compound, symmetry, system, method, result
Hf2ZrO6, P42/mnm, -, "a learned potential, quasi-harmonic to first order, on a structure that the potential relaxed and DFT didn't", "MLIP-predicted CLTE at T = 300 K, averaged over the three axes 2.4 ppm/°C; average coefficient of linear thermal expansion between 300 and 1000 K from a machine-learned interatomic potential 3.4 ppm/°C; MLIP-predicted mode-averaged Gruneisen parameter at T = 300 K 0.62; thermal pressure coefficient αK_T at 300 K (MLIP) 1.56 MPa/K; linear thermal expansion coefficient along the a axis at 300 K from a machine-learning potential 1.1 ppm/°C; linear thermal expansion coefficient along the b axis at 300 K from a machine-learned potential 1.1 ppm/°C"
Zr2PON, Pbca, -, r²SCAN+rVV10, crystal density 5.62 g/cm³; energy relative to the most stable decomposition products 5 meV/atom; atomisation energy per atom 6.91 eV per atom
NaScGeS4, C2/m, -, r²SCAN+rVV10, enthalpy of formation -1.29 eV per atom
SrCuZnF7, P21/c, -, DFT (r2SCAN), maximum local magnetic moment 1.20 μ_B; saturation magnetic polarisation Js 0.00 T; energy of the lowest non-ferromagnetic order relative to the ferromagnetic state -4 meV per magnetic atom
SrOs2O6, P-31m, -, hybrid DFT (HSE06), calculated band gap 2.36 eV
PbHfSe3, Pnma, -, r²SCAN+rVV10, incompressibility 34 GPa
SrFe6Sb, P-6m2, -, DFT (r2SCAN), average volume per atom 16.3 Å3/atom
TaOsIr, Cmcm, -, DFT (r2SCAN), enthalpy of formation -0.34 eV per atom
NiGeWO6, Pbcn, -, "PET-OMat, harmonic, on a structure that the potential relaxed and DFT didn't", "lowest zone-center optical phonon frequency (MLIP, imaginary shown as negative) 62 cm-1; MLIP highest zone-center phonon frequency without the non-analytical correction 865 cm-1; lowest vibrational wavenumber among modes that double the unit cell (machine-learned force field, negative when imaginary) 34 cm-1; wavenumber of the largest imaginary mode from a machine-learned force field (written as negative, 0 if absent) 0 cm-1; phonon ω_max (MLIP) 870 cm-1; ⟨ωph⟩ (ML potential) 390 cm-1"
CaGa2Te4, I422, -, DFT (r2SCAN), crystal density 5.16 g/cm³; atomisation energy per atom 3.20 eV per atom
TiMnP, Pnma, "double counting: fixed, bands: pbesol, kelvin: 600", "PBEsol+DMFT at 600 K with a fixed double counting, paramagnetic", DMFT gap in the paramagnetic phase 0.0 eV; largest persistent on-site moment along one axis in the paramagnetic DMFT solution 1.52 μ_B; highest DMFT-calculated instantaneous local moment along the quantization axis 2.37 μ_B
Mn3Co2Ge5, C2, -, DFT (r2SCAN), crystal density 7.52 g/cm³; energy relative to the most stable decomposition products 154 meV/atom; atomisation energy per atom 3.88 eV per atom; density of states at the Fermi level 0.39 per eV per atom
KMnP (11-23), P63/mmc, -, DFT (r2SCAN), specific surface energy 0.48 J m⁻²
Ba2Mg3O5, Cmc21, -, DFT (r2SCAN), crystal density 4.89 g/cm³; energy relative to the most stable decomposition products 45 meV/atom; atomisation energy per atom 5.18 eV per atom
CuPtO2, Pmna, -, r²SCAN+U, net magnetization 0.00 μB per atom
ordered CuI0.75Br0.25, I-42m, -, hybrid DFT (HSE06), calculated minimum direct band gap 2.53 eV